Calculated properties

r2SCAN gives Ruddlesden–Popper Ti<sub>2</sub>Sr<sub>3</sub>O<sub>7</sub> (I4/mmm) (temperature: 300 K) a lattice thermal conductivity of 4.8 W/(m K), an isotopically pure lattice thermal conductivity of 4.8 W/(m K), a lattice thermal conductivity in 100 nm grains of 4.1 W/(m K), a lattice thermal diffusivity of 1.8 mm²/s, an isochoric heat capacity of 2.61 MJ/(m³ K) and a heat capacity weighted anharmonic linewidth percent of frequency of 4.1.
r2SCAN gives TiCaTeO<sub>6</sub> (P-31c) (temperature: 600 K) a lattice thermal conductivity of 3.5 W/(m K), an isotopically pure lattice thermal conductivity of 3.6 W/(m K), a lattice thermal conductivity in 100 nm grains of 2.9 W/(m K), a lattice thermal diffusivity of 1.2 mm²/s, an isochoric heat capacity of 2.96 MJ/(m³ K) and a heat capacity weighted anharmonic linewidth percent of frequency of 3.9.
PBEsol + spin-orbit coupling predicts that Ti4MoIr3 (I4/mmm) has a superconducting gap of 0.075 meV, a London penetration depth of 66 nm, a coherence length of 690 nm, a Sommerfeld coefficient with phonon enhancement of 15 mJ/(K² mol of formula units), a states of both spins at Fermi level of 0.57 per eV per atom and a plasma energy of 3.6 eV.
r2SCAN + spin-orbit coupling gives electrons in HfSeS (P3m1) (remark: The undoped crystal's own electrons and holes change the coefficient by 10 μV/K or more up to 10¹⁸ per cm³ at 900 K, and the second set's often at heavier doping and lower temperature too. Those values hang on the gap, and on giving electrons and holes the same relaxation time. r2SCAN usually makes a gap too narrow. HSE06 gives these bands a gap of 1.28 eV) a highest power factor over relaxation time (300 K) of 29 ×10¹⁰ W/(m K² s), a highest power factor over relaxation time (600 K) of 76 ×10¹⁰ W/(m K² s) and a highest power factor over relaxation time (900 K) of 120 ×10¹⁰ W/(m K² s).
r2SCAN + spin-orbit coupling predicts that TaTe4 (P4/mcc) (remark: The undoped crystal's own electrons and holes change the coefficient by 10 μV/K or more up to 10²¹ per cm³ at 300 K, up to 10²¹ at 600 K and up to 10²¹ at 900 K, and the second set's often at heavier doping and lower temperature too. Those values, of which some even have their sign reversed, hang on the overlap, and on giving electrons and holes the same relaxation time. r2SCAN can close a real gap. HSE06 gives these bands no gap) has a undoped Seebeck coefficient with scattering by density of states (300 K) of 1 μV/K, a undoped Seebeck coefficient with scattering by density of states (600 K) of 0 μV/K and a undoped Seebeck coefficient with scattering by density of states (900 K) of 2 μV/K.
r2SCAN+rVV10 predicts that AgCuAl2Te4 (I-4) (at 300 K) has a median free path (heat carriers) of 120 nm, a median speed (heat carriers) of 1.8 km/s and a median lifetime (heat carriers) of 61 ps.
r2SCAN + spin-orbit coupling gives holes in wurtzite-stannite ZnAg<sub>2</sub>GeS<sub>4</sub> (remark: The undoped crystal's own electrons and holes change the coefficient by 10 μV/K or more up to 10¹⁸ per cm³ at 900 K, and the second set's often at heavier doping and lower temperature too. Those values hang on the gap, and on giving electrons and holes the same relaxation time. r2SCAN usually makes a gap too narrow. HSE06 gives these bands a gap of 1.89 eV) a highest power factor over relaxation time (300 K) of 8.9 ×10¹⁰ W/(m K² s), a highest power factor over relaxation time (600 K) of 24 ×10¹⁰ W/(m K² s) and a highest power factor over relaxation time (900 K) of 34 ×10¹⁰ W/(m K² s).
r2SCAN predicts that La2Ag2O2TeS (P4mm) has a mean longitudinal polar phonon of 35 meV.
r2SCAN gives luzonite-type In<sub>0.25</sub>Ga<sub>0.75</sub>N (temperature: 300 K) a frequency below which heat is carried in 100 nm grains (50%) of 150 cm-1 and a frequency below which heat is carried in 100 nm grains (90%) of 236 cm-1.
r2SCAN + spin-orbit coupling gives electrons in NiGeS<sub>3</sub> (C2/m) (remark: The undoped crystal's own electrons and holes change the coefficient by 10 μV/K or more up to 10¹⁸ per cm³ at 900 K, and the second set's often at heavier doping and lower temperature too. Those values hang on the gap, and on giving electrons and holes the same relaxation time. r2SCAN usually makes a gap too narrow) a Seebeck coefficient at 300 K (doping 1e+18 per cm³) of -532 μV/K, a Seebeck coefficient at 300 K (doping 1e+19 per cm³) of -336 μV/K, a Seebeck coefficient at 300 K (doping 1e+20 per cm³) of -159 μV/K and a Seebeck coefficient at 300 K (doping 1e+21 per cm³) of -70 μV/K.
r2SCAN + spin-orbit coupling gives electrons in monoclinic GeAs (C2/m) (remark: The undoped crystal's own electrons and holes change the coefficient by 10 μV/K or more up to 10¹⁹ per cm³ at 900 K, and the second set's often at heavier doping and lower temperature too. Those values hang on the gap, and on giving electrons and holes the same relaxation time. r2SCAN usually makes a gap too narrow. HSE06 gives these bands a gap of 0.93 eV) a Seebeck coefficient at 300 K (doping 1e+18 per cm³) of -335 μV/K, a Seebeck coefficient at 300 K (doping 1e+19 per cm³) of -214 μV/K, a Seebeck coefficient at 300 K (doping 1e+20 per cm³) of -142 μV/K and a Seebeck coefficient at 300 K (doping 1e+21 per cm³) of -51 μV/K.
r2SCAN gives CaYRh2Zn (Imm2) a vibrational free energy (50 K) of 24 meV/atom, a vibrational free energy (100 K) of 19 meV/atom, a vibrational free energy (200 K) of -3 meV/atom, a vibrational free energy (298 K) of -38 meV/atom, a vibrational free energy (600 K) of -187 meV/atom and a vibrational free energy (1000 K) of -444 meV/atom.
r2SCAN+rVV10 and r2SCAN predicts that WCl<sub>6</sub> (P-3m1) has a mean longitudinal polar phonon of 36 meV.
r2SCAN predicts that La<sub>2</sub>Se<sub>3</sub>O<sub>9</sub> (Pnma) has a static dielectric constant of 12.
r2SCAN gives Ga<sub>2</sub>TeS<sub>2</sub> (I4<sub>1</sub>md) a refractive indices for light polarised (across c) of 2.477 and a refractive indices for light polarised (along c) of 2.402.
r2SCAN gives Ba2Mg2CuP3 (P63/mmc) a vibrational free energy (50 K) of 34 meV/atom, a vibrational free energy (100 K) of 30 meV/atom, a vibrational free energy (200 K) of 12 meV/atom, a vibrational free energy (298 K) of -17 meV/atom, a vibrational free energy (600 K) of -147 meV/atom and a vibrational free energy (1000 K) of -378 meV/atom.
HSE06 + spin-orbit coupling gives holes in SnAu<sub>2</sub>F<sub>8</sub> (P-1) (remark: The holes are so heavy that they may hop rather than move in bands, which the calculation assumes) a Seebeck coefficient at 900 K (doping 1e+18 per cm³) of 826 μV/K, a Seebeck coefficient at 900 K (doping 1e+19 per cm³) of 628 μV/K, a Seebeck coefficient at 900 K (doping 1e+20 per cm³) of 429 μV/K and a Seebeck coefficient at 900 K (doping 1e+21 per cm³) of 227 μV/K.
r2SCAN predicts that Cu<sub>2</sub>BaAs<sub>2</sub> (I4/mmm) has a volume of 21 Å³/atom.
r2SCAN predicts that Li<sub>4</sub>GeO<sub>4</sub> (Cmcm) (temperature: 300 K) has a frequency below which heat is carried in 100 nm grains (50%) of 113 cm-1 and a frequency below which heat is carried in 100 nm grains (90%) of 291 cm-1.
r2SCAN+rVV10 and r2SCAN predicts that α-GeSe (Pnma) has a strongest Raman line of 180 cm-1, a strongest Raman line percent of area of 40, a strongest Raman line efficiency of 31000 ×10⁻⁹ per cm per sr, a total Raman efficiency of 77000 ×10⁻⁹ per cm per sr and a mean electronic permittivity of 12.69.
r2SCAN gives Am2Ge2O7 (Fd-3m) (at 600 K) a median free path (heat carriers) of 28 nm, a median speed (heat carriers) of 2.6 km/s and a median lifetime (heat carriers) of 8.9 ps.
r2SCAN predicts that Zn4O3S (I-42m) has a mean longitudinal polar phonon of 61 meV.
HSE06 gives holes in RuNdAsO (P4/nmm) a Seebeck coefficient at 900 K (doping 1e+18 per cm³) of 5 μV/K, a Seebeck coefficient at 900 K (doping 1e+19 per cm³) of 5 μV/K, a Seebeck coefficient at 900 K (doping 1e+20 per cm³) of 5 μV/K and a Seebeck coefficient at 900 K (doping 1e+21 per cm³) of 5 μV/K.
PBEsol+U predicts that RhCaSr<sub>3</sub>O<sub>6</sub> (R-3c) has a static dielectric constant of 16.